First-principles data

r2SCAN+rVV10 gives the reaction Br* + H* → HBr(g) (recombinative desorption) at the two atoms of one dimer (Si-Br and Si-H) on otherwise hydrogen-covered silicon (001)-(2×1) surface (2.36 nm² cell) a zero-point vibrational energy correction to the barrier height of -0.09 eV and a difference in zero-point energy between the separated products and the reactant state (products minus reactant) of -0.09 eV.